Computed values

Task: estimate the HSE06 on r2SCAN geometries result for an H atom (of a hydroxyl; nearest O at 0.982 and 1.89 Å; its O has Ga at 1.87 Å (which has 4 O), Ga at 2.00 Å (5 O)) at interstitial H (charge -1; as a hydroxyl; nearest metals Ga at 2.3 Å, Ga at 2.4 Å, Ga at 2.6 Å, Ga at 3.0 Å and In at 3.3 Å) in amorphous In-Ga oxide (In:Ga = 1:2) (remark: such values missed their lab check, which had only other elements; a learned potential made the glass; metals trap two of the electrons, and in HSE06 such forms are almost never as stable as charge +1).
Answer: C_Q (e²qQ/h) of ²H 0.242 MHz and EFG asymmetry parameter η 0.10

Task: estimate the r²SCAN result for an O atom (bonded to 5 Zn; 3.06 Å from the defect) at interstitial H (charge -1; as H on metal; nearest metals Zn at 1.7 Å, Zn at 1.7 Å, Zn at 2.6 Å, Zn at 2.7 Å and Zn at 2.9 Å) in a-InZnO (In:Zn = 1:2) (remark: not checked against measurements; a learned potential made the glass; usually not the lowest form at this charge; includes a lasting rearrangement of the glass; without the cell's charged background, about 0.2 eV higher per unit of positive charge; with the core hole its sign may differ).
Answer: O 1s XPS binding energy shift (initial-state approximation) referenced to the mean of all O sites in the defect-free film -0.26 eV and defect-induced initial-state shift in the O 1s binding energy of the same atom -0.18 eV